Task: estimate the DFT-r2SCAN result for Sc₂RhAu₆ (space group C2/m, No. 12).
Answer: average QTAIM atomic volume of Sc 10.0 Å3, average QTAIM atomic volume of Rh 17.7 Å3 and average QTAIM atomic volume of Au 19.8 Å3

Q: What does DFT-r2SCAN give for La₂Pt₆Si (space group C2/m, No. 12)?
A: The average QTAIM atomic volume of La is 18.8 Å3, the average QTAIM atomic volume of Pt is 20.3 Å3 and the average QTAIM atomic volume of Si is 9.7 Å3.

Task: estimate the DFT-r2SCAN result for SrCoIrAs2 (space group I-4m2).
Answer: average QTAIM atomic volume of Sr 18.9 Å3, average QTAIM atomic volume of Co 13.0 Å3, average QTAIM atomic volume of Ir 21.6 Å3 and average QTAIM atomic volume of As 22.0 Å3

Q: What does DFT-r2SCAN give for YNiCu₁₁ (space group C2/m, No. 12)?
A: The average QTAIM atomic volume of Y is 14.4 Å3, the average QTAIM atomic volume of Ni is 12.3 Å3 and the average QTAIM atomic volume of Cu is 12.7 Å3.

Task: estimate the DFT-r2SCAN result for Rh₂ZnGa (space group Pmma, No. 51).
Answer: average QTAIM atomic volume of Rh 16.2 Å3, average QTAIM atomic volume of Zn 10.5 Å3 and average QTAIM atomic volume of Ga 10.6 Å3

Task: estimate the DFT-r2SCAN result for ScCo₄Sn (space group F-43m, No. 216).
Answer: average QTAIM atomic volume of Sc 10.3 Å3, average QTAIM atomic volume of Co 13.3 Å3 and average QTAIM atomic volume of Sn 19.8 Å3

Q: What does DFT-r2SCAN give for KGeNbO₅ (space group C2/c, No. 15)?
A: The average QTAIM atomic volume of K is 17.3 Å3, the average QTAIM atomic volume of Ge is 8.1 Å3, the average QTAIM atomic volume of Nb is 9.0 Å3 and the average QTAIM atomic volume of O is 15.2 Å3.

Task: estimate the DFT-r2SCAN result for dizirconium carbide (space group Pnma, No. 62).
Answer: average QTAIM atomic volume of Zr 18.1 Å3 and average QTAIM atomic volume of C 15.8 Å3

Q: What does DFT-r2SCAN give for Zr₂PdCu (space group P4/mmm, No. 123)?
A: The average QTAIM atomic volume of Zr is 15.2 Å3, the average QTAIM atomic volume of Pd is 23.0 Å3 and the average QTAIM atomic volume of Cu is 18.6 Å3.

Task: estimate the r2SCAN+U result for Cs₂NaCeF₆ (space group Fm-3m, No. 225).
Answer: average QTAIM atomic volume of Cs 34.1 Å3, average QTAIM atomic volume of Na 8.1 Å3, average QTAIM atomic volume of Ce 17.5 Å3 and average QTAIM atomic volume of F 16.9 Å3

Q: What does DFT-r2SCAN give for CeCm₅N₆ (space group C2/m, No. 12)?
A: The average QTAIM atomic volume of Ce is 17.0 Å3, the ⟨V_Bader⟩(Cm) is 17.8 Å3 and the average QTAIM atomic volume of N is 14.2 Å3.

Task: estimate the DFT-r2SCAN result for Au3SnSb2 (space group I4/mmm).
Answer: average QTAIM atomic volume of Au 24.6 Å3, average QTAIM atomic volume of Sn 20.4 Å3 and average QTAIM atomic volume of Sb 22.9 Å3

Q: What does DFT-r2SCAN give for Ca₆Pd₅Sn (space group Immm, No. 71)?
A: The average QTAIM atomic volume of Ca is 13.8 Å3, the average QTAIM atomic volume of Pd is 30.6 Å3 and the average QTAIM atomic volume of Sn is 35.2 Å3.

Task: estimate the DFT-r2SCAN result for NbFeSi (space group Pnma).
Answer: average QTAIM atomic volume of Nb 14.0 Å3, average QTAIM atomic volume of Fe 12.2 Å3 and average QTAIM atomic volume of Si 15.4 Å3

Q: What does r2SCAN+U give for CoSn₂F₁₁ (space group Ibam, No. 72)?
A: The average QTAIM atomic volume of Co is 8.0 Å3, the average QTAIM atomic volume of Sn is 9.4 Å3 and the average QTAIM atomic volume of F is 14.1 Å3.

Task: estimate the DFT-r2SCAN result for BaInGa (space group P4/nmm).
Answer: average QTAIM atomic volume of Ba 32.3 Å3, average QTAIM atomic volume of In 26.8 Å3 and average QTAIM atomic volume of Ga 33.2 Å3

Task: estimate the DFT-r2SCAN result for PaGe3 (space group Pm-3m).
Answer: average QTAIM atomic volume of Pa 19.8 Å3 and average QTAIM atomic volume of Ge 19.1 Å3

Task: estimate the r2SCAN+rVV10 result for ordered Zr₀.₅Ti₀.₅Te₂ (space group C2/m, No. 12).
Answer: average QTAIM atomic volume of Zr 14.8 Å3, average QTAIM atomic volume of Ti 11.2 Å3 and average QTAIM atomic volume of Te 37.2 Å3

Task: estimate the DFT-r2SCAN result for TiMo₇ (space group R-3m, No. 166).
Answer: average QTAIM atomic volume of Ti 10.1 Å3 and average QTAIM atomic volume of Mo 16.4 Å3

Q: What does DFT-r2SCAN give for SrNi2Cu4 (space group I4/mmm)?
A: The average QTAIM atomic volume of Sr is 15.3 Å3, the average QTAIM atomic volume of Ni is 13.7 Å3 and the average QTAIM atomic volume of Cu is 13.9 Å3.

Task: estimate the r2SCAN+rVV10 result for EuMn2O8 (space group P-3m1).
Answer: average QTAIM atomic volume of Eu 16.6 Å3, average QTAIM atomic volume of Mn 6.9 Å3 and average QTAIM atomic volume of O 15.5 Å3

Task: estimate the r2SCAN+U+rVV10 result for Tl₂WOCl₅ (space group I4mm, No. 107).
Answer: average QTAIM atomic volume of Tl 29.6 Å3, average QTAIM atomic volume of W 11.5 Å3, average QTAIM atomic volume of O 18.2 Å3 and average QTAIM atomic volume of Cl 27.1 Å3

Task: estimate the DFT-r2SCAN result for Hg₃AsS₄Cl (space group P6₃mc, No. 186).
Answer: average QTAIM atomic volume of Hg 23.8 Å3, average QTAIM atomic volume of As 22.8 Å3, average QTAIM atomic volume of S 25.5 Å3 and average QTAIM atomic volume of Cl 30.1 Å3

Q: What does r2SCAN+rVV10 give for RaIn₂I₈ (space group C2/m, No. 12)?
A: The average QTAIM atomic volume of Ra is 35.6 Å3, the average QTAIM atomic volume of In is 21.4 Å3 and the average QTAIM atomic volume of I is 53.1 Å3.